DFT results

Within r2SCAN, Co12P7Ti2 [P-6] is found to have a worst-axis resistivity scaling figure of merit ρ0 × λ of 97.1 ×10⁻¹⁶ Ω m² and a degree of transport spin polarisation of 36 %.

Within r2SCAN, AlIrSi2Sr [I-4m2] is found to have a worst-axis resistivity scaling figure of merit ρ0 × λ of 42.0 ×10⁻¹⁶ Ω m².

Within r2SCAN, In3Pd12W [P4/mmm] is found to have a worst-axis resistivity scaling figure of merit ρ0 × λ of 65.7 ×10⁻¹⁶ Ω m².

Mo2NiPt8 [C2/m] was studied in r2SCAN, where its worst-axis resistivity scaling figure of merit ρ0 × λ equals 15.6 ×10⁻¹⁶ Ω m² and its degree of transport spin polarisation equals -2 %.

Within r2SCAN, Cu3Sr3Zn2 [Cmcm] is found to have a worst-axis resistivity scaling figure of merit ρ0 × λ of 37.6 ×10⁻¹⁶ Ω m².

ScCoNi [Imma] was studied in r2SCAN, where its worst-axis resistivity scaling figure of merit ρ0 × λ equals 16.9 ×10⁻¹⁶ Ω m² and its degree of transport spin polarisation equals 23 %.

Hf2SnN [R3m] was studied in r2SCAN, where its worst-axis resistivity scaling figure of merit ρ0 × λ equals 33.3 ×10⁻¹⁶ Ω m².

Within r2SCAN, CaY5 [P-62m] is found to have a worst-axis resistivity scaling figure of merit ρ0 × λ of 95.2 ×10⁻¹⁶ Ω m².

Mg6InGa6 [Immm] was studied in r2SCAN, where its worst-axis resistivity scaling figure of merit ρ0 × λ equals 14.2 ×10⁻¹⁶ Ω m².

Within r2SCAN, HfRu5Si2Zr2 [P4/mbm] is found to have a worst-axis resistivity scaling figure of merit ρ0 × λ of 109 ×10⁻¹⁶ Ω m².

Within r2SCAN, CSb2Sc2Ti2 [I4/mmm] is found to have a worst-axis resistivity scaling figure of merit ρ0 × λ of 28.3 ×10⁻¹⁶ Ω m².

LaMnRuSi2 [I-4m2] was studied in r2SCAN, where its worst-axis resistivity scaling figure of merit ρ0 × λ equals 26.2 ×10⁻¹⁶ Ω m² and its degree of transport spin polarisation equals 44 %.

Within r2SCAN, FeTa3Zr2 [P63/mmc] is found to have a worst-axis resistivity scaling figure of merit ρ0 × λ of 17.2 ×10⁻¹⁶ Ω m² and a degree of transport spin polarisation of -1 %.

Within r2SCAN, Au2BiEr5 [I4/mcm] is found to have a worst-axis resistivity scaling figure of merit ρ0 × λ of 31.9 ×10⁻¹⁶ Ω m².

Ge2PPd8 [C2/m] was studied in r2SCAN, where its worst-axis resistivity scaling figure of merit ρ0 × λ equals 24.0 ×10⁻¹⁶ Ω m².

CTe4Y5 [I4] was studied in r²SCAN+rVV10, where its worst-axis resistivity scaling figure of merit ρ0 × λ equals 22.3 ×10⁻¹⁶ Ω m².